{"formula": "α-Al2O3", "sg": "R-3c", "case": "Ge on Al's site next to Hf on Al's site, charge +1, spin 1/2, about C3 symmetry, nucleus: Al with 6 O at 1.81 to 2.03 Å, 3.77 Å from the atom with the most spin, mean of 3 alike", "xc": "hybrid DFT (HSE06)", "remark": "this charge is never the stable one", "²⁷Al quadrupolar coupling constant [MHz]": 3.67, "η": 0.87, "local spin population from Voronoi analysis [electrons]": 0.003, "spin-up minus spin-down s occupation in the atom's PAW sphere [electrons]": 0.001, "atomic p spin population ρ_p (PAW sphere) [electrons]": 0.001, "d contribution to the site's PAW-sphere spin magnetisation [electrons]": 0.001}
{"formula": "wurtzite AlN", "case": "Y_{Al}–V_{Al} center, charge 0, spin 3/2, about Cs symmetry, nucleus: Al with 4 N at 1.87 to 1.89 Å, 1.87 Å from the atom with the most spin, mean of 2 alike", "xc": "DD-PBE0 on HSE06 geometries", "²⁷Al quadrupolar coupling constant [MHz]": -3.31, "local spin population from Voronoi analysis [electrons]": 0.000}